Simulation summary

Compound & Space group & Functional & Theoretical largest gap near E$_F$ [eV] & Theoretical HOMO-LUMO gap [eV] \\
\hline
trigonal W$_2$STe$_3$ & P$\bar{3}$m1 & hybrid DFT (HSE06) & 0.451 & 0.451 \\